Simulation summary

formula & space group & system & functional & result \\
\hline
ordered Sn0.5Si0.5O2 & F-43m & - & AM05 & atomic volume 23.0 Å3/atom \\
InAlPSb & Pmm2 & under uniaxial strain of -1.2% in the [001] direction & HSE06@PBE & calculated lowest direct bandgap 0.899 eV \\